Relaxed structures from a DFT study of interstitial H in amorphous In-Ti oxide (In:Ti = 5:1)

They can include metastable forms and reference structures, such as a clean host or a free molecule. Learned potentials proposed many of the starting structures, and made any amorphous part.

A periodic cell (HIn50O95Ti10, charge +1), relaxed in r2SCAN:
156
Lattice="12.5482 0 0 0 12.5482 0 0 0 12.5482" pbc="T T T"
Ti 9.493 0.983 0.044
O 1.584 1.248 0.045
O 7.349 1.382 0.207
In 1.625 8.437 0.205
In 2.697 12.012 0.206
In 8.335 8.952 0.255
O 11.39 1.427 0.37
O 11.041 5.067 0.384
Ti 0.446 5.278 0.365
O 9.088 6.958 0.397
O 11.992 7.836 0.364
O 1.893 6.318 0.635
Ti 5.269 9.416 0.563
O 11.805 10.972 0.574
O 3.909 8.13 0.811
O 6.981 10.546 0.771
In 5.894 12.472 0.77
O 9.435 2.97 0.963
O 4.082 0.955 1.071
In 7.148 5.841 1.071
O 4.357 10.849 1.118
O 6.583 8.018 1.302
O 5.014 5.676 1.455
O 9.29 0.236 1.718
O 3.252 3.428 1.906
In 11.422 9.378 1.851
In 12.195 12.512 1.918
In 11.268 3.102 1.993
In 10.236 6.229 1.992
In 7.895 2.067 2.134
O 0.278 4.503 2.147
O 9.287 9.518 2.08
O 1.713 12.097 2.143
O 1.102 8.996 2.189
O 7.008 3.955 2.452
O 6.728 0.298 2.72
In 4.019 7.242 2.742
In 8.179 11.195 2.709
In 4.995 3.97 2.853
O 8.253 6.243 2.867
In 3.262 1.1 2.969
O 11.227 7.644 3.165
O 11.493 1.426 3.26
O 2.291 6.31 3.344
In 2.232 10.433 3.265
O 10.303 4.52 3.45
In 7.175 8.013 3.405
In 1.957 4.251 3.473
O 11.82 10.903 3.491
O 3.813 9.139 3.575
O 1.707 2.174 3.733
In 0.788 7.579 3.776
O 6.75 10.006 3.768
O 4.976 2.082 4.061
In 8.251 4.578 4.234
O 5.474 6.894 4.214
O 3.6 11.895 4.151
O 8.363 2.306 4.254
O 3.977 4.563 4.599
In 6.696 0.923 4.739
In 5.04 10.392 4.747
O 8.571 12.034 4.725
In 10.064 1.024 4.764
O 1.131 9.386 4.937
O 8.418 8.037 5.023
In 10.433 7.617 5.152
In 11.395 4.601 5.308
O 12.359 6.546 5.32
Ti 12.33 10.863 5.267
O 1.04 12.222 5.297
In 0.696 1.86 5.485
O 0.949 4.107 5.457
O 11.136 2.547 5.808
O 7.006 5.116 5.779
Ti 4.604 6.182 5.864
In 4.401 2.955 5.96
O 10.898 9.444 5.991
O 10.963 12.058 6.043
O 5.554 12.265 6.045
O 9.821 5.811 6.086
O 2.901 6.882 6.136
In 3.065 12.12 6.217
O 2.783 1.731 6.449
O 3.808 10.166 6.421
In 9.162 10.777 6.484
O 6.342 2.176 6.658
In 7.456 7.32 6.697
In 2.213 8.882 6.772
In 1.224 5.707 6.867
O 5.418 7.319 6.943
O 4.631 4.648 7.196
O 0.46 10.519 7.303
O 8.215 9.158 7.439
O 7.971 12.28 7.489
O 0.387 1.56 7.599
In 7.198 3.991 7.552
Ti 6.379 0.482 7.678
O 0.668 7.618 7.685
O 11.981 4.722 7.934
H 5.103 9.739 7.866
O 9.209 3.721 7.975
In 11.043 2.736 8.057
In 11.665 9.05 8.057
In 11.902 12.196 8.072
O 2.324 12.231 8.223
In 9.985 5.672 8.287
Ti 2.232 1.487 8.386
O 7.771 6.133 8.401
O 10.357 0.902 8.556
O 4.014 2.109 8.745
O 5.59 9.457 8.666
O 10.351 10.636 8.713
O 2.178 5.38 8.794
O 5.201 12.001 8.76
O 2.713 9.069 8.857
O 10.408 7.631 8.983
In 4.243 4.425 9.29
O 6.838 1.304 9.367
In 8.803 9.098 9.411
O 6.393 4.111 9.474
In 8.749 0.266 9.596
In 1.266 7.457 9.684
In 4.404 8.141 9.745
O 1.571 2.412 9.81
In 1.822 10.799 9.81
In 0.67 4.348 9.882
O 0.117 9.309 10.034
O 7.755 10.88 10.015
Ti 4.615 0.829 10.142
Ti 5.99 10.807 10.059
Ti 7.243 6.036 10.238
O 0.077 12.159 10.154
O 11.51 3.099 10.26
O 5.259 6.339 10.293
O 9.461 5.567 10.405
O 3.09 0.023 10.623
O 7.59 7.746 10.665
O 0.024 6.146 10.84
O 8.956 2.141 10.968
O 2.809 7.54 11.04
In 6.903 2.754 11.066
In 11.324 10.7 11.101
In 0.123 1.524 11.181
O 3.493 4.374 11.233
In 10.675 7.14 11.334
O 9.846 9.177 11.323
O 5.284 9.445 11.261
O 5.628 12.133 11.255
O 4.9 2.156 11.359
O 9.784 12.217 11.383
In 9.934 3.898 11.513
O 7.274 4.832 11.812
O 2.016 10.282 11.853
O 0.978 3.838 12.062
In 3.844 6.117 12.247
In 3.056 2.727 12.466

A periodic cell (HIn50O95Ti10, charge +1), relaxed in HSE06:
156
Lattice="12.5482 0 0 0 12.5482 0 0 0 12.5482" pbc="T T T"
Ti 9.505 0.989 0.043
O 1.622 1.253 0.013
O 7.349 1.383 0.195
In 1.599 8.452 0.216
In 2.707 12.011 0.218
O 11.987 7.952 0.313
In 8.363 8.984 0.288
O 11.398 1.419 0.372
O 11.048 5.102 0.404
Ti 0.441 5.246 0.369
O 9.1 7 0.394
O 1.845 6.331 0.644
Ti 5.276 9.412 0.557
O 11.797 10.993 0.606
O 3.911 8.131 0.807
O 6.975 10.534 0.776
In 5.905 12.468 0.752
O 9.449 2.972 0.974
In 7.104 5.864 1.03
O 4.094 0.939 1.096
O 4.373 10.841 1.084
O 6.588 8.026 1.301
O 4.989 5.681 1.44
O 9.266 0.236 1.687
O 3.251 3.427 1.905
In 11.432 9.39 1.87
In 12.209 12.515 1.937
In 11.248 3.096 2.025
In 10.191 6.234 2
In 7.884 2.045 2.111
O 0.283 4.446 2.13
O 9.314 9.568 2.08
O 1.721 12.094 2.147
O 1.108 8.991 2.21
O 6.973 3.914 2.429
O 6.727 0.281 2.715
In 3.985 7.259 2.736
In 8.169 11.191 2.739
O 8.201 6.207 2.812
In 4.977 3.988 2.854
In 3.276 1.099 2.987
O 11.225 7.629 3.149
O 11.478 1.417 3.257
O 2.275 6.308 3.347
In 2.226 10.435 3.283
In 7.115 7.975 3.418
In 1.947 4.246 3.477
O 10.287 4.543 3.476
O 11.851 10.902 3.508
O 3.821 9.159 3.571
O 1.735 2.176 3.767
In 0.786 7.587 3.789
O 6.748 9.977 3.796
O 4.982 2.086 4.069
O 8.365 2.284 4.221
In 8.21 4.534 4.162
O 5.438 6.835 4.168
O 3.587 11.9 4.173
O 3.966 4.549 4.6
In 6.699 0.925 4.726
O 8.587 12.034 4.729
In 10.067 1.022 4.771
In 5.037 10.412 4.758
O 8.422 7.929 4.971
O 1.142 9.394 4.95
In 10.445 7.627 5.149
In 11.372 4.619 5.341
O 12.368 6.555 5.316
Ti 12.326 10.866 5.28
O 1.024 12.232 5.306
In 0.697 1.879 5.497
O 0.925 4.123 5.459
O 11.135 2.556 5.802
O 7.076 5.055 5.771
Ti 4.577 6.173 5.859
In 4.41 2.951 5.958
O 10.909 9.447 5.973
O 10.972 12.063 6.037
O 5.598 12.26 6.034
O 9.889 5.877 6.178
O 2.899 6.891 6.163
In 3.007 12.112 6.225
O 3.785 10.184 6.419
O 2.797 1.728 6.464
In 9.186 10.786 6.527
O 6.343 2.17 6.666
In 7.508 7.264 6.679
O 5.468 7.304 6.837
In 2.212 8.886 6.791
In 1.217 5.715 6.879
O 4.597 4.655 7.178
O 0.446 10.529 7.295
O 8.245 9.116 7.406
O 7.976 12.293 7.483
O 0.385 1.554 7.59
In 7.249 3.962 7.553
Ti 6.392 0.475 7.664
O 0.67 7.626 7.702
H 5.077 9.739 7.879
O 9.247 3.725 7.989
O 12 4.711 7.963
In 11.06 2.73 8.064
In 11.661 9.057 8.052
In 11.897 12.196 8.078
O 2.31 12.249 8.246
In 10.011 5.675 8.331
Ti 2.234 1.495 8.382
O 7.786 6.101 8.392
O 10.362 0.904 8.564
O 10.322 10.634 8.617
O 5.557 9.448 8.675
O 4.002 2.082 8.774
O 2.171 5.377 8.802
O 5.23 12.005 8.759
O 2.694 9.082 8.88
O 10.426 7.643 9.012
In 4.251 4.46 9.281
O 6.862 1.305 9.354
O 6.388 4.099 9.447
In 8.802 9.089 9.389
In 8.75 0.282 9.599
In 1.238 7.473 9.702
O 1.553 2.406 9.787
In 4.376 8.168 9.791
In 1.81 10.81 9.832
In 0.67 4.351 9.882
O 0.1 9.339 10.023
Ti 6.006 10.804 10.045
O 7.755 10.875 9.969
Ti 4.623 0.809 10.144
Ti 7.21 6.042 10.207
O 5.249 6.352 10.213
O 0.056 12.153 10.167
O 11.526 3.093 10.282
O 9.488 5.568 10.429
O 7.586 7.723 10.608
O 3.133 12.527 10.642
O 0.018 6.15 10.849
O 8.957 2.166 10.991
In 6.902 2.758 11.049
O 2.785 7.536 11.051
In 0.135 1.52 11.188
O 3.546 4.366 11.245
In 11.332 10.698 11.153
O 5.667 12.123 11.237
In 10.67 7.167 11.339
O 9.819 9.21 11.307
O 5.303 9.45 11.264
O 4.916 2.122 11.362
O 9.786 12.234 11.375
In 9.965 3.903 11.519
O 7.235 4.865 11.785
O 1.989 10.293 11.871
O 1.003 3.853 12.048
In 3.78 6.107 12.271
In 3.095 2.716 12.472

A periodic cell (In50O95Ti10), relaxed in r2SCAN:
155
Lattice="12.5482 0 0 0 12.5482 0 0 0 12.5482" pbc="T T T"
Ti 9.477 0.961 0.046
O 1.633 1.304 0.005
O 7.355 1.34 0.176
In 1.915 8.551 0.21
In 2.743 12.089 0.174
O 11.411 1.411 0.337
In 8.324 8.867 0.311
O 11.016 4.894 0.378
Ti 0.417 5.407 0.387
O 8.986 6.836 0.415
O 11.841 10.889 0.544
O 1.901 6.435 0.554
O 11.722 7.449 0.643
Ti 5.317 9.437 0.558
In 5.896 12.459 0.722
O 3.954 8.123 0.833
O 7.005 10.538 0.767
O 9.401 2.885 0.907
O 4.099 0.968 1.062
In 7.151 5.826 1.129
O 4.356 10.844 1.118
O 6.573 8.021 1.392
O 4.995 5.697 1.515
O 9.312 0.172 1.687
In 11.407 9.324 1.848
In 11.279 3.134 1.883
O 3.271 3.409 1.937
In 12.146 12.476 1.886
In 10.291 6.261 1.961
In 7.875 2.079 2.114
O 1.074 8.975 2.115
O 9.289 9.496 2.089
O 1.687 12.105 2.084
O 0.285 4.582 2.157
O 7.017 3.98 2.428
O 6.727 0.298 2.695
In 8.165 11.176 2.679
In 3.972 7.248 2.78
In 3.243 1.147 2.947
In 5.013 3.99 2.916
O 8.276 6.298 2.966
O 11.48 1.455 3.167
In 2.187 10.446 3.232
O 10.299 4.497 3.346
O 2.209 6.351 3.321
O 11.12 7.694 3.301
In 1.949 4.269 3.479
O 3.81 9.19 3.491
O 11.787 10.895 3.46
In 7.113 7.962 3.56
O 1.712 2.194 3.794
In 0.673 7.569 3.808
O 6.791 9.99 3.823
O 4.987 2.09 4.059
O 3.555 11.942 4.114
O 8.388 2.309 4.222
In 8.271 4.619 4.308
O 5.359 6.932 4.341
O 3.892 4.552 4.612
In 6.725 0.96 4.724
In 10.114 1.06 4.701
In 5.016 10.461 4.675
O 8.598 12.074 4.66
O 1.098 9.383 4.886
In 11.402 4.58 5.175
In 10.201 7.584 5.221
O 8.133 7.909 5.35
Ti 12.292 10.852 5.252
O 0.963 12.236 5.258
O 12.245 6.552 5.391
O 0.938 4.135 5.472
In 0.769 1.902 5.597
O 6.693 4.735 5.617
O 11.174 2.548 5.797
O 9.705 5.62 5.919
Ti 4.516 6.122 5.904
In 4.402 2.921 5.97
O 10.812 9.431 5.962
O 10.949 12.081 6.04
O 5.662 12.182 5.973
O 2.809 6.833 6.079
In 2.952 12.092 6.182
O 3.711 10.172 6.27
In 9.163 10.886 6.367
O 2.819 1.661 6.523
O 6.302 2.088 6.694
In 2.207 8.855 6.728
In 1.127 5.719 6.906
O 4.481 4.608 7.213
O 5.153 7.223 7.2
In 7.072 7.906 7.175
O 0.373 10.486 7.226
In 7.156 4.003 7.492
O 8.424 9.386 7.549
O 8.009 12.307 7.507
Ti 6.354 0.386 7.635
O 0.419 1.597 7.686
O 0.665 7.655 7.702
In 11.032 2.757 8.041
O 9.16 3.721 7.967
O 11.911 4.769 7.972
In 11.63 9.044 8.058
O 2.175 12.144 8.129
In 11.969 12.226 8.08
In 9.875 5.696 8.204
O 7.697 6.221 8.356
O 10.372 0.902 8.53
Ti 2.325 1.412 8.593
O 5.196 11.894 8.716
O 4.048 2.135 8.753
O 2.124 5.442 8.84
O 2.782 9.08 8.784
O 6.055 9.229 8.79
O 10.356 7.631 8.96
O 10.5 10.648 8.959
In 4.233 4.414 9.297
O 6.743 1.237 9.397
O 6.398 4.115 9.428
In 4.49 8.104 9.531
In 8.861 9.208 9.549
In 8.749 0.302 9.588
In 1.309 7.471 9.698
In 1.867 10.796 9.747
O 1.597 2.509 9.855
In 0.614 4.4 9.914
Ti 6.003 10.668 9.967
Ti 4.739 0.821 10.139
O 0.203 9.307 10.055
O 7.753 10.962 10.113
O 0.137 12.189 10.164
O 3.004 0.262 10.332
O 11.505 3.091 10.251
Ti 7.251 6.043 10.251
O 5.3 6.345 10.309
O 9.418 5.528 10.359
O 7.676 7.728 10.724
O 8.919 2.126 10.903
O 12.53 6.221 10.862
In 6.899 2.779 11.046
O 2.913 7.608 10.979
In 11.353 10.721 11.058
In 0.14 1.54 11.163
O 3.561 4.418 11.255
In 10.596 7.067 11.345
O 5.284 9.386 11.284
O 5.41 12.011 11.258
O 4.923 2.153 11.377
O 9.913 9.126 11.438
O 9.816 12.236 11.368
In 9.909 3.857 11.469
O 7.225 4.827 11.816
O 2.139 10.376 11.789
O 0.999 3.969 12.078
In 3.918 6.183 12.217
In 3.07 2.796 12.459

A periodic cell (In50O95Ti10), relaxed in HSE06:
155
Lattice="12.5482 0 0 0 12.5482 0 0 0 12.5482" pbc="T T T"
Ti 9.482 0.959 0.052
O 7.367 1.339 0.171
In 1.941 8.573 0.233
In 2.748 12.082 0.217
O 11.426 1.392 0.333
In 8.341 8.87 0.343
O 11.017 4.888 0.384
Ti 0.409 5.396 0.384
O 8.962 6.836 0.42
O 11.823 10.871 0.549
O 1.868 6.455 0.562
Ti 5.336 9.439 0.572
O 11.673 7.443 0.662
In 5.909 12.461 0.699
O 3.961 8.127 0.839
O 7.011 10.533 0.764
O 9.418 2.863 0.911
O 4.107 0.945 1.089
In 7.127 5.834 1.118
O 4.384 10.837 1.115
O 6.577 8.029 1.395
O 4.979 5.699 1.498
O 9.304 0.15 1.655
In 11.277 3.123 1.891
O 3.288 3.402 1.938
In 11.407 9.312 1.859
In 12.129 12.45 1.891
In 10.273 6.264 1.96
In 7.87 2.081 2.098
O 0.299 4.54 2.133
O 1.072 8.974 2.122
O 9.3 9.516 2.093
O 1.672 12.094 2.09
O 7.003 3.972 2.412
O 6.736 0.303 2.681
In 8.149 11.17 2.686
In 3.943 7.263 2.779
In 5.013 4.007 2.923
In 3.266 1.154 2.973
O 8.255 6.289 2.957
O 11.462 1.436 3.148
O 10.306 4.508 3.347
O 2.193 6.35 3.329
O 11.12 7.68 3.309
In 2.157 10.45 3.263
In 1.948 4.264 3.475
O 3.782 9.2 3.509
O 11.8 10.876 3.475
In 7.081 7.94 3.581
O 1.742 2.198 3.827
In 0.669 7.575 3.829
O 6.752 9.972 3.805
O 4.996 2.094 4.069
O 3.53 11.951 4.14
O 8.397 2.293 4.195
In 8.279 4.612 4.285
O 5.342 6.871 4.278
O 3.887 4.53 4.608
O 8.611 12.065 4.645
In 6.734 0.969 4.703
In 10.121 1.055 4.696
In 4.997 10.479 4.68
O 1.092 9.384 4.907
In 11.397 4.588 5.182
In 10.203 7.587 5.221
O 8.144 7.921 5.34
Ti 12.269 10.848 5.27
O 0.923 12.239 5.26
O 12.248 6.556 5.401
O 0.926 4.149 5.472
In 0.78 1.923 5.616
O 6.732 4.684 5.608
O 11.179 2.55 5.782
O 9.719 5.632 5.919
Ti 4.501 6.112 5.888
In 4.404 2.914 5.979
O 10.797 9.43 5.97
O 10.933 12.076 6.037
O 5.74 12.162 5.953
O 2.808 6.832 6.1
In 2.865 12.078 6.192
O 3.683 10.195 6.268
In 9.153 10.892 6.361
O 2.837 1.641 6.545
O 6.297 2.076 6.696
In 2.232 8.84 6.746
In 1.115 5.729 6.915
O 5.216 7.238 7.049
O 4.467 4.619 7.199
In 7.109 7.897 7.178
O 0.341 10.498 7.217
In 7.185 3.986 7.484
O 8.035 12.332 7.506
Ti 6.378 0.374 7.605
O 8.386 9.424 7.558
O 0.415 1.594 7.678
O 0.677 7.67 7.715
In 11.043 2.749 8.035
O 9.181 3.722 7.959
O 11.91 4.763 7.979
In 11.637 9.048 8.066
O 2.126 12.145 8.141
In 11.978 12.234 8.09
In 9.88 5.692 8.211
O 7.708 6.21 8.342
O 10.387 0.903 8.546
Ti 2.349 1.411 8.623
O 5.234 11.913 8.704
O 4.05 2.161 8.773
O 2.102 5.453 8.85
O 2.782 9.082 8.81
O 6.003 9.236 8.805
O 10.346 7.637 8.926
O 10.512 10.631 8.981
In 4.248 4.444 9.289
O 6.755 1.245 9.39
O 6.406 4.118 9.406
In 8.872 9.21 9.543
In 8.75 0.326 9.591
In 4.474 8.157 9.644
In 1.296 7.475 9.713
O 1.579 2.508 9.829
In 1.854 10.801 9.759
In 0.609 4.403 9.914
Ti 6.018 10.68 9.955
Ti 4.771 0.837 10.121
O 0.209 9.313 10.066
O 7.752 10.962 10.086
Ti 7.233 6.044 10.23
O 0.129 12.184 10.182
O 3.038 0.294 10.271
O 11.522 3.084 10.259
O 5.283 6.348 10.254
O 9.429 5.525 10.368
O 7.669 7.706 10.672
O 8.918 2.148 10.912
O 12.513 6.228 10.865
In 6.908 2.798 11.035
O 2.892 7.603 11.009
In 11.334 10.724 11.063
In 0.154 1.533 11.165
O 5.408 12.014 11.238
O 3.593 4.403 11.258
O 5.31 9.405 11.307
O 4.954 2.136 11.386
In 10.578 7.061 11.361
O 9.893 9.112 11.436
O 9.805 12.251 11.363
In 9.94 3.853 11.46
O 7.192 4.853 11.8
O 2.161 10.391 11.796
O 1.014 4 12.065
In 3.866 6.158 12.243
O 1.684 1.304 12.508
In 3.118 2.781 12.465

A periodic cell (HIn50O95Ti10, charge +1), relaxed in r2SCAN:
156
Lattice="12.5482 0 0 0 12.5482 0 0 0 12.5482" pbc="T T T"
O 1.6 1.295 0.017
Ti 9.474 0.958 0.053
O 7.351 1.351 0.203
In 1.909 8.555 0.217
In 2.725 12.091 0.175
O 11.391 1.394 0.337
In 8.326 8.906 0.268
O 11.017 4.9 0.415
Ti 0.412 5.397 0.401
O 8.98 6.874 0.364
Ti 5.32 9.444 0.542
O 11.807 10.895 0.54
O 1.882 6.438 0.6
O 11.714 7.492 0.598
O 6.995 10.556 0.742
O 3.966 8.132 0.832
In 5.889 12.482 0.764
O 9.41 2.889 0.939
O 4.079 0.964 1.075
In 7.161 5.821 1.103
O 4.361 10.84 1.111
O 6.575 8.036 1.333
O 5.018 5.691 1.5
O 9.31 0.173 1.704
In 11.403 9.331 1.846
In 11.276 3.14 1.929
O 3.258 3.422 1.927
In 10.288 6.29 1.929
In 12.137 12.479 1.889
In 7.894 2.077 2.143
O 1.081 8.995 2.108
O 9.256 9.469 2.098
O 1.683 12.105 2.095
O 0.295 4.581 2.179
O 7.025 3.973 2.469
O 6.731 0.307 2.713
In 8.175 11.188 2.696
In 4.053 7.258 2.788
In 5.009 3.961 2.878
O 8.294 6.275 2.893
In 3.244 1.115 2.969
O 11.47 1.442 3.191
O 2.304 6.332 3.336
O 11.205 7.683 3.252
In 2.167 10.456 3.256
O 10.316 4.518 3.395
In 7.219 8.024 3.43
In 1.97 4.266 3.49
O 3.762 9.17 3.545
O 11.799 10.887 3.475
O 1.731 2.187 3.801
In 0.763 7.56 3.751
O 6.756 10.011 3.775
O 4.971 2.079 4.075
O 3.559 11.906 4.149
O 8.38 2.313 4.262
In 8.302 4.63 4.282
O 5.47 6.99 4.319
O 3.987 4.574 4.613
In 6.711 0.942 4.737
In 10.099 1.035 4.739
In 5.013 10.406 4.703
O 8.578 12.046 4.697
O 1.1 9.369 4.906
O 8.382 8.027 5.116
In 11.439 4.565 5.216
In 10.406 7.577 5.197
O 12.359 6.523 5.333
Ti 12.289 10.848 5.269
O 0.991 12.206 5.291
O 0.986 4.107 5.493
In 0.77 1.868 5.588
O 11.196 2.526 5.808
O 6.943 5.098 5.771
Ti 4.586 6.171 5.903
In 4.367 2.933 5.981
O 9.808 5.698 5.998
O 10.837 9.43 6.018
O 10.928 12.039 6.047
O 5.608 12.221 6.016
O 2.88 6.862 6.13
In 3.017 12.086 6.218
O 3.798 10.143 6.391
In 9.102 10.773 6.406
O 2.813 1.657 6.538
O 6.322 2.151 6.671
In 2.189 8.859 6.742
In 7.347 7.408 6.775
In 1.193 5.707 6.901
O 5.329 7.263 7.121
O 4.571 4.634 7.199
O 0.404 10.477 7.279
In 7.198 3.983 7.53
O 8.162 9.233 7.478
O 7.982 12.273 7.508
Ti 6.364 0.443 7.649
O 0.419 1.544 7.685
O 0.645 7.62 7.697
H 5.041 9.821 7.845
O 9.208 3.689 7.959
O 11.973 4.732 7.974
In 11.064 2.729 8.058
In 11.638 9.029 8.082
In 11.915 12.195 8.065
In 9.961 5.649 8.242
O 2.234 12.134 8.164
O 7.776 6.123 8.372
O 10.361 0.892 8.552
Ti 2.288 1.409 8.579
O 5.56 9.528 8.626
O 5.16 12.03 8.739
O 4.021 2.194 8.759
O 2.158 5.436 8.841
O 2.719 9.031 8.814
O 10.395 10.617 8.865
O 10.349 7.617 8.957
In 4.243 4.462 9.294
O 6.779 1.282 9.396
In 8.785 9.144 9.439
O 6.405 4.116 9.453
In 8.735 0.283 9.589
In 4.448 8.101 9.631
In 1.29 7.455 9.7
In 1.803 10.773 9.737
O 1.563 2.486 9.854
In 0.639 4.39 9.924
Ti 4.681 0.936 10.123
O 0.146 9.29 10.075
Ti 5.925 10.822 10.062
O 7.689 10.915 10.059
Ti 7.257 6.013 10.23
O 0.089 12.157 10.153
O 11.508 3.093 10.264
O 5.271 6.329 10.279
O 2.997 0.323 10.366
O 9.428 5.523 10.379
O 7.588 7.738 10.617
O 8.937 2.12 10.938
O 12.528 6.203 10.859
O 2.876 7.585 11.021
In 6.916 2.779 11.075
In 11.287 10.708 11.051
In 0.115 1.515 11.162
O 3.515 4.417 11.245
O 5.304 9.406 11.234
In 10.599 7.097 11.314
O 5.397 12.093 11.284
O 4.923 2.205 11.405
O 9.847 9.136 11.357
O 9.759 12.207 11.373
In 9.927 3.857 11.494
O 7.232 4.826 11.815
O 2.157 10.375 11.769
O 0.993 3.962 12.095
In 3.876 6.147 12.256
In 3.032 2.796 12.461

A periodic cell (HIn50O95Ti10, charge +1), relaxed in HSE06:
156
Lattice="12.5482 0 0 0 12.5482 0 0 0 12.5482" pbc="T T T"
Ti 9.483 0.957 0.059
O 7.362 1.346 0.188
In 1.932 8.587 0.239
In 2.74 12.091 0.215
O 11.412 1.372 0.332
In 8.353 8.921 0.332
O 11.009 4.9 0.414
Ti 0.393 5.39 0.396
O 8.944 6.882 0.359
O 11.806 10.877 0.546
O 1.829 6.473 0.613
O 11.648 7.488 0.621
Ti 5.339 9.443 0.558
O 7 10.547 0.745
In 5.906 12.481 0.742
O 3.964 8.139 0.841
O 9.427 2.865 0.932
O 4.095 0.942 1.107
In 7.125 5.837 1.077
O 4.389 10.83 1.108
O 6.576 8.051 1.354
O 4.993 5.704 1.496
O 9.298 0.15 1.668
In 11.267 3.132 1.932
O 3.284 3.423 1.929
In 10.258 6.299 1.922
In 11.41 9.322 1.86
In 12.134 12.455 1.89
In 7.884 2.069 2.114
O 1.083 8.994 2.121
O 9.287 9.508 2.111
O 1.681 12.093 2.1
O 0.301 4.538 2.151
O 7.005 3.957 2.419
O 6.738 0.297 2.703
In 8.161 11.179 2.717
In 4.002 7.278 2.794
In 5.015 3.993 2.904
O 8.264 6.266 2.873
In 3.276 1.126 2.999
O 11.461 1.426 3.162
O 2.267 6.338 3.337
O 11.187 7.671 3.268
In 2.157 10.457 3.281
O 10.311 4.526 3.387
In 1.965 4.261 3.481
In 7.148 7.97 3.483
O 11.816 10.874 3.492
O 3.767 9.194 3.559
O 1.765 2.191 3.834
In 0.739 7.568 3.779
O 6.749 9.976 3.797
O 4.993 2.085 4.084
O 8.4 2.284 4.212
In 8.287 4.6 4.23
O 3.538 11.921 4.185
O 5.428 6.896 4.256
O 3.943 4.544 4.61
In 6.732 0.958 4.719
In 10.122 1.037 4.721
In 5.011 10.444 4.717
O 8.609 12.049 4.681
O 1.107 9.374 4.923
In 11.425 4.574 5.212
In 10.376 7.573 5.205
O 8.336 7.945 5.15
Ti 12.274 10.842 5.283
O 0.949 12.216 5.292
O 12.343 6.534 5.351
O 0.963 4.127 5.486
In 0.794 1.9 5.614
O 6.872 4.843 5.666
O 11.207 2.529 5.79
Ti 4.563 6.135 5.886
In 4.39 2.924 5.988
O 9.82 5.692 6.006
O 10.814 9.428 6.014
O 5.731 12.17 5.989
O 2.875 6.852 6.141
O 10.931 12.045 6.051
In 2.903 12.06 6.232
O 3.771 10.169 6.393
In 9.125 10.83 6.401
O 2.846 1.632 6.563
O 6.315 2.104 6.689
In 2.213 8.838 6.756
In 1.176 5.715 6.91
In 7.347 7.553 6.885
O 5.357 7.272 6.982
O 4.518 4.644 7.185
O 0.373 10.481 7.259
In 7.242 3.956 7.495
O 8.18 9.337 7.502
O 8.034 12.314 7.524
Ti 6.391 0.408 7.62
O 0.431 1.553 7.681
O 0.657 7.635 7.711
H 5.015 9.821 7.887
In 11.083 2.724 8.049
O 9.235 3.681 7.962
O 11.972 4.731 7.99
In 11.641 9.033 8.085
In 11.95 12.209 8.078
In 9.96 5.649 8.236
O 2.172 12.132 8.181
O 7.778 6.1 8.3
O 10.399 0.894 8.577
Ti 2.325 1.412 8.619
O 5.542 9.506 8.646
O 5.198 12.023 8.727
O 4.032 2.22 8.78
O 2.715 9.034 8.84
O 2.133 5.451 8.857
O 10.335 7.63 8.929
O 10.435 10.61 8.91
In 4.257 4.495 9.283
O 6.78 1.275 9.399
O 6.421 4.112 9.407
In 8.813 9.182 9.459
In 8.745 0.329 9.594
In 1.276 7.456 9.716
In 4.421 8.14 9.723
O 1.554 2.496 9.832
In 1.792 10.772 9.753
In 0.628 4.398 9.921
Ti 4.729 0.957 10.101
O 0.156 9.294 10.088
Ti 5.937 10.829 10.061
O 7.681 10.934 10.051
Ti 7.226 6.012 10.175
O 5.272 6.336 10.156
O 0.096 12.155 10.177
O 3.039 0.37 10.295
O 11.529 3.084 10.276
O 9.434 5.519 10.371
O 7.588 7.711 10.504
O 8.933 2.146 10.941
O 12.504 6.213 10.864
In 6.925 2.807 11.056
O 2.858 7.573 11.052
In 11.277 10.716 11.059
In 0.135 1.512 11.164
O 3.578 4.412 11.259
In 10.569 7.093 11.321
O 5.333 9.414 11.257
O 5.384 12.084 11.271
O 4.958 2.185 11.414
O 9.829 9.133 11.376
O 9.756 12.227 11.365
In 9.956 3.856 11.473
O 7.183 4.867 11.779
O 2.186 10.394 11.776
O 1.022 4.006 12.081
In 3.792 6.122 12.313
O 1.661 1.3 12.518
In 3.089 2.788 12.469
